Formula & Symmetry & System & Functional & Complexity factor with 10¹⁹ electrons per cm³ at 300 K & Ratio of the best axis's peak power factor with electrons at 300 K to the worst axis's at that doping & Complexity factor with 10¹⁹ holes per cm³ at 300 K & Ratio of the best axis's peak power factor with holes at 300 K to the worst axis's at that doping \\
\hline
tetragonal AgAl₂PSe₂ & I4̄m2 & temperature: 300, doping: 19 & r2SCAN & 1.0 & 10.0 & 6.7 & 10.4 \\